DFT results

Task: estimate the r2SCAN+U+rVV10 result for monoclinic Cs₂CaCrBr₆ (C2/m).
Answer: d_NN(Cr–Br) 2.58 angstrom, d_NN(Ca–Br) 2.84 angstrom and d_NN(Cs–Br) 3.76 angstrom

Q: What does r²SCAN give for orthorhombic Cu₅NiS₄ (Pmmn)?
A: The d_NN(Ni–S) is 2.26 angstrom and the d_NN(Cu–S) is 2.27 angstrom.

Task: estimate the r2SCAN+rVV10 result for monoclinic C₁₆H₁₃N₃O₅ (P2₁).
Answer: d_NN(C–H) 1.07 angstrom, d_NN(C–C) 1.20 angstrom, d_NN(C–O) 1.22 angstrom, d_NN(O–N) 1.23 angstrom and d_NN(C–N) 1.33 angstrom

Task: estimate the r²SCAN result for cubic CeRhTe (F4̄3m).
Answer: d_NN(Ce–Rh) 2.89 angstrom and d_NN(Rh–Te) 2.89 angstrom